{"formula": "4H-SnS2", "measured": "SnS2 (CdI2 type (C6), P-3m1): smallest direct gap 2.88 eV (direct transition, optical absorption); SnS2 (P-3m1): density 4.5 g/cm³ (288 to 298 K)", "xc": "HSE06+D3", "calculated least direct gap [eV]": 2.37, "density [g/cm³]": 4.64}
{"formula": "CuNiVO4", "sg": "Cmcm", "xc": "HSE06", "calculated least direct gap [eV]": 2.82}
{"formula": "ZnBeO2", "sg": "I-42d", "xc": "HSE06", "calculated least direct gap [eV]": 4.61, "density [g/cm³]": 4.92, "energy above competing phases [meV/atom]": 55}
{"formula": "TlLaTe2", "sg": "R-3m", "xc": "r2SCAN+rVV10", "calculated least direct gap [eV]": 1.98}
{"formula": "Ca4Nb2O9", "sg": "P21/c", "xc": "HSE06", "calculated least direct gap [eV]": 4.99, "calculated band gap with spin-orbit coupling [eV]": 4.95}
{"formula": "MgSc8(SH)6Se2S8", "sg": "C2", "xc": "HSE06", "calculated least direct gap [eV]": 2.61, "calculated band gap with spin-orbit coupling [eV]": 2.58}
{"formula": "Na2PoO4", "sg": "Pbcn", "xc": "HSE06", "calculated least direct gap [eV]": 2.30}
{"formula": "Cs2BeAlTiO4(AsO4)", "sg": "Pc", "xc": "HSE06", "calculated least direct gap [eV]": 5.25, "calculated band gap with spin-orbit coupling [eV]": 5.25, "density [g/cm³]": 3.80, "energy above competing phases [meV/atom]": 42}
{"formula": "AlP", "sg": "P-3m1", "measured": "AlP (F-43m): smallest direct gap 3.62 eV", "xc": "HSE06", "calculated least direct gap [eV]": 2.40}
{"formula": "SiC", "sg": "P21", "measured": "SiC (3C, F-43m): smallest direct gap 6.0 eV (298 K)", "xc": "HSE06", "calculated least direct gap [eV]": 3.32}
{"formula": "Hf5O9S", "sg": "P21/c", "xc": "HSE06", "calculated least direct gap [eV]": 3.18}
{"formula": "Se7S2", "sg": "C2", "xc": "HSE06", "calculated least direct gap [eV]": 2.02, "calculated band gap with spin-orbit coupling [eV]": 1.81}
{"formula": "NaInTe", "sg": "Pnma", "xc": "HSE06", "calculated least direct gap [eV]": 0.33, "calculated band gap with spin-orbit coupling [eV]": 0.30}
{"formula": "Ag2ZnSi4H3I3", "sg": "P-1", "xc": "HSE06", "calculated least direct gap [eV]": 1.80}
{"formula": "Y2OS2", "sg": "Pnma", "xc": "HSE06", "calculated least direct gap [eV]": 2.44, "calculated band gap with spin-orbit coupling [eV]": 2.40}
{"formula": "Bi3HfGe5BO18", "sg": "P1", "xc": "r2SCANh", "calculated least direct gap [eV]": 4.31, "density [g/cm³]": 6.38}